Simulation summary

At the r2SCAN level, Al10Mn3 in P63/mmc shows a Mn RMS displacement per axis at 298 K of 0.064 angstrom and an Al RMS displacement per axis at 298 K of 0.081 angstrom. At the r2SCAN level, EuSeO3Cl in Pnma (at 300 K) shows a median mean free path of heat carriers of 8.4 nm, a median group velocity of heat-carrying phonons of 2.1 km s⁻¹ and a τ_median of heat-conducting phonons of 3.7 ps. According to r2SCAN+rVV10, LiTcO4·3H2O in P63mc has a high-frequency edge of the phonon DOS of 3659 cm⁻¹, a highest longitudinal-optic mode frequency at the Brillouin zone centre of 3659 cm⁻¹, an average phonon wavenumber of 907 cm⁻¹, a first-moment Debye temperature of 1741 K, a largest frequency gap in the phonon band structure of 1867 cm⁻¹ and a zero-point energy of 168.8 meV atom⁻¹. At the r2SCAN+rVV10 level, ordered Sb2Se0.75S2.25 in P-1 shows a phonon free energy at 50 K of 28 meV atom⁻¹, a phonon free energy at 100 K of 22 meV atom⁻¹, a phonon free energy at 200 K of -1 meV atom⁻¹, a phonon free energy at 298 K of -34 meV atom⁻¹, a phonon free energy at 600 K of -181 meV atom⁻¹ and a phonon free energy at 1000 K of -435 meV atom⁻¹.